Simulation summary

r2SCAN+rVV10 predicts that an isolated Ti adatom on Mg(0001) (remark: this method missed its lab check on barriers) has a hopping diffusion barrier in the easiest direction of 0.056 eV. r2SCAN+rVV10 gives a single Co adatom on Ru(0001) with Au in a quarter of its top layer (remark: not checked against measurements; the slab's magnetism may be an artefact; the added element's arrangement is assumed) a hopping diffusion barrier in the easiest direction of 0.547 eV. r2SCAN+rVV10 gives an individual Ni adatom on the (2×1) reconstruction of Si(100) with all dimer atoms singly Cl-terminated (remark: this method missed its lab check on barriers; the adatom is metastable, as it's lower once it enters or rearranges the surface; it may sink or react before it hops; it lies within the top layers, so is no ordinary adatom; the saddle lies beneath the surface) a hopping diffusion barrier in the easiest direction of 0.772 eV. RPBE predicts that an isolated Ni adatom on W(110) under 3% biaxial compressive strain (remark: not checked against measurements) has a hopping diffusion barrier in the easiest direction of 0.457 eV. r2SCAN+rVV10 gives a single Cu adatom on two layers of pseudomorphic Ag on Pt(111) (remark: not checked against measurements; the slab's magnetism may be an artefact; the added element's arrangement is assumed) a hopping diffusion barrier in the easiest direction of 0.056 eV. RPBE gives a single S adatom on Pd(111) (remark: the same calculation in r2SCAN+rVV10 missed its lab check on barriers; the slab's magnetism may be an artefact) a hopping diffusion barrier in the easiest direction of 0.355 eV. GGA-PBEsol predicts that an isolated Zn adatom on Nb(110) (remark: the same calculation in r2SCAN+rVV10 missed its lab check on barriers) has a hopping diffusion barrier in the easiest direction of 0.156 eV. GGA-PBEsol gives an isolated Bi adatom on Mo(211) (remark: the same calculation in r2SCAN+rVV10 missed its lab check on barriers) a hopping diffusion barrier in the easiest direction of 0.413 eV, a hopping diffusion barrier in the second easiest direction of 1.493 eV and a barrier for exchange with a surface atom of 1.713 eV. r2SCAN+rVV10 gives an isolated W adatom on Au(111) under 1.5% biaxial tensile strain (remark: not checked against measurements; the adatom is metastable, as it's lower once it enters or rearranges the surface) a hopping diffusion barrier in the easiest direction of 0.092 eV. GGA-PBEsol gives one Au adatom on monolayer WSe2 stretched biaxially by 1.5% (remark: the same calculation in r2SCAN+rVV10 missed its lab check on barriers) a hopping diffusion barrier in the easiest direction of 0.102 eV. RPBE predicts that an isolated Pt adatom on Ir(110) (remark: the same calculation in r2SCAN+rVV10 missed its lab check on barriers) has a hopping diffusion barrier in the easiest direction of 0.764 eV, a hopping diffusion barrier in the second easiest direction of 1.139 eV and a barrier for exchange with a surface atom of 1.147 eV. RPBE predicts that an isolated Nb adatom on Al(111) (remark: the same calculation in r2SCAN+rVV10 missed its lab check on barriers; functionals disagree on its spin) has a hopping diffusion barrier in the easiest direction of 0.143 eV and a barrier for exchange with a surface atom of 0.421 eV.